Calculated properties

Mg at the Σ5 (001) twist grain boundary in fcc Ir (substituting for Ir 1.2 Å from the boundary plane, one solute atom per 0.74 nm²) was studied in r2SCAN meta-GGA (remark: this method missed its lab check), where its impurity segregation energy with respect to the substitutional position in bulk Ir (negative = attractive) equals -0.08 eV.